First-principles data

[r2SCAN+U+rVV10] In4Ti3Br12 in Cm: computed minimum direct band gap = 1.22 eV
[r2SCAN] InF3 in R-3c: computed minimum direct band gap = 5.18 eV; vs experiment: band gap = 8.2 eV
[r2SCAN+rVV10] NaI·2H2O in P-1: computed minimum direct band gap = 4.31 eV, computed energy gap including spin-orbit interaction = 4.10 eV
[r2SCAN+rVV10] K2Sn2Se5 in C2/c: computed minimum direct band gap = 1.44 eV, computed energy gap including spin-orbit interaction = 1.28 eV
[r2SCAN] Zn3GaB6PO12 in R3m: computed minimum direct band gap = 4.80 eV
[r2SCAN] NaSH in P21/m: computed minimum direct band gap = 3.97 eV
[r2SCAN+rVV10] ErBiSe3 in P2_1/m (remark: 4f levels left out): computed minimum direct band gap = 1.71 eV
[r2SCAN+U] FeVF6 in R-3: computed minimum direct band gap = 1.39 eV
[r2SCAN] DyAl3(BO3)4 in R32 (remark: 4f levels left out): computed minimum direct band gap = 6.31 eV
[r2SCAN+rVV10] ZrCl4 in P2/c: computed minimum direct band gap = 3.94 eV
[r2SCAN+U] stibivanite-2M (VSb2O5): computed minimum direct band gap = 2.42 eV, computed energy gap including spin-orbit interaction = 2.33 eV
[r2SCAN] Ag6SbAsS6 in R3: computed minimum direct band gap = 1.87 eV, computed energy gap including spin-orbit interaction = 1.24 eV
[r2SCAN] KFe2Se3 in Cmcm: computed minimum direct band gap = 1.27 eV
[r2SCAN] BaPbF6 in R-3m: computed minimum direct band gap = 3.86 eV, computed energy gap including spin-orbit interaction = 3.89 eV
[r2SCAN] KCuNpS3 in Cmcm: computed minimum direct band gap = 0.95 eV, computed energy gap including spin-orbit interaction = 0.85 eV
[r2SCAN+U] ZnFeO(PO4) in Cc: computed minimum direct band gap = 2.53 eV